Simulation summary

crystal & system & theory & principal ¹⁴N hyperfine value (smallest in size) [MHz] & principal ¹⁴N hyperfine value (middle in size) [MHz] & principal ¹⁴N hyperfine value (largest in size) [MHz] & core-polarization part of the isotropic ¹⁴N hyperfine coupling [MHz] \\
\hline
wurtzite aluminum nitride & vacancy–Si complex (Va$_\text{N}$–Si$_\text{Al}$), charge +1, spin 1/2, about Cs symmetry, nucleus: N with 1 Si at 1.79 Å and 3 Al at 1.92 to 1.95 Å, 1.79 Å from the atom with the most spin, mean of 2 alike & HSE06 & 11.7 & 11.9 & 18.1 & -1.74 \\